Calculated properties

crystal, system, theory, remark, result
"hydroxylated rutile SnO2(110), with 4.7 terminal OH and 4.7 bridging OH per nm²", "C atom (in CHO2; bonded to H and 2 O) of the adsorbed product of the step OH* + HCOOH → O2CH* + H2O, coverage 0.78 per nm²", r2SCAN on r2SCAN+rVV10 geometries, "the product may have lower forms; less sure, as electrons probably drifted into a level that the hole pulls down", atoms-in-molecules (AIM) charge on C with the core vacancy present and its charge counted 0.55 e; adsorbate's uptake of Bader electrons in response to core ionisation (overstates the charge transfer) 0.25
AlN(10-10) (clean surface), "C atom (bonded to O and Mo, and to N of the surface; C-O 1.33 Å, C-Mo 2.22 Å, C-surface N 1.35 Å) of intact adsorbed Mo(CO)6, θ = 1.08 nm⁻²", r2SCAN on r2SCAN+rVV10 geometries, a bond of the surface opens, ground-state Bader charge of C 1.05 e
(101) surface of α-cristobalite SiO2 with a single-silanol density of 4.9 nm⁻², "C atom (in C3H8O2V; bonded to 3 H and C; one of 2 alike) of the adsorbed product of the step O-VO(OiPr)2* → O-VHO(OiPr)* + Me2C=O (earlier: VO(OiPr)3 binds at O-H and loses OiPr as iPrOH), θ = 0.61 nm⁻²", r2SCAN on r2SCAN+rVV10 geometries, the product may have lower forms, ground-state Bader charge of C 0.01 e; atoms-in-molecules (AIM) charge on C with the core vacancy present and its charge counted -1.11 e; adsorbate's uptake of Bader electrons in response to core ionisation (overstates the charge transfer) 0.09; initial-state C 1s CLS range over like atoms (max − min) 0.08 eV
MgO(100) (clean surface), "C atom (bonded to 3 F and C; C-F 1.33 to 1.37 Å, C-C 1.53 Å) of intact adsorbed hexafluoroacetylacetone (enol), θ = 0.71 nm⁻²", r2SCAN on r2SCAN+rVV10 geometries, "at best metastable, as a reacted form is lower; a bond of the surface opens", ground-state Bader charge of C 1.78 e